At the PBE0-D3(BJ)/SMD//B3LYP-D4 level, HF-induced Si–C bond rupture in Si(OH)<sub>3</sub>-CH<sub>2</sub>CH<sub>2</sub>SiH<sub>3</sub> (a molecular model of SiC or SiCO) in aqueous media (associative attack at 1 molar etchant, with 3 more water molecules included explicitly) (remark: this method missed its lab check) shows a G(reactant complex) − G(separated reactants) at 25 °C of 14.8 kJ mol⁻¹, a ΔG‡(TS1) vs. separated reactants (Si–F formation + H transfer, 25 °C) of 74.3 kJ mol⁻¹, a ΔG of the adduct intermediate with respect to the separate reactants at 25 °C of 68.3 kJ mol⁻¹, a ΔG‡ of TS2 for Si–C cleavage with 2 H transfers at 25 °C, measured from the separated reactants of 162.9 kJ mol⁻¹ and a G(product complex) − G(separated reactants) at 25 °C of -92.7 kJ mol⁻¹.
According to r²SCAN-D4/SMD//B3LYP-D4, the aqueous cleavage of the Si-Ge bond of SiH2(OH)-GeH3 (a cluster model of SiGe) by F⁻ (3 further explicit waters, etchant at 1 mol/L, associative path) (remark: this method missed its lab check; the change with temperature is unreliable; rough, as its top isn't a saddle; ωB97M-V's barriers for Ge and SiGe are far above those from measured etch rates) has a log10 of the pseudo-first-order Eyring rate constant per bond in s⁻¹ at 80 °C and 1 mol/L etchant of 4.9.